First-principles data

[r²SCAN+U] LuWO₄ (No. 13): elastic constant C44 = 63.3 GPa, elastic constant C55 = 76.7 GPa, elastic constant C66 = 89.8 GPa, elastic constant C15 = 10.2 GPa, elastic constant C25 = 1.4 GPa, elastic constant C35 = -14.7 GPa
[HSE] SiO₂ (No. 72): calculated band gap = 7.62 eV; vs measured: SiO2 (amorphous, fused silica): band gap = 8.9 eV
[r²SCAN] Ru₃PtAl₄ (No. 47): spectral position of the reflectivity minimum = 660 nm, R_min at the reflectivity dip = 37 %
[r²SCAN] Sc₁₂Mg₃Zr (No. 123): scandium 3d density of states at the Fermi energy per eV per scandium atom = 0.94, zirconium 4d density of states at the Fermi energy per eV per zirconium atom = 0.76
[r²SCAN+rVV10 shifted to the HSE06 gap] C₆H₁₁ClNO₂Rh (No. 2): long-wavelength limit of the optical refractive index n_∞ = 1.73, electronic contribution to the dielectric constant = 2.99, n at 589 nm = 1.77, Δn(λ → ∞) = 0.230, birefringence Δn at 589 nm = 0.251, Abbe number V_d = 27
[r²SCAN] La₂Ni₃PdP₄ (No. 115): occupied Pd 4d band center relative to the Fermi level = -3.84 eV, 3p orbital population per P atom (occupied states) = 3.7, occupied P 3p band center relative to the Fermi level = -4.20 eV
[r²SCAN+rVV10] Ba₂RhCu (No. 194): absorptive part ε_2 of the interband dielectric function averaged from 800 to 2500 nm = 24
[r²SCAN shifted to the HSE06 gap] BaAgScS3 (Pnma): long-wavelength limit of the optical refractive index n_∞ = 2.49, electronic contribution to the dielectric constant = 6.22, n at 589 nm = 2.71, Δn(λ → ∞) = 0.081, birefringence Δn at 589 nm = 0.141, optical absorption edge at 1 μm⁻¹ (direct transitions only) = 2.58 eV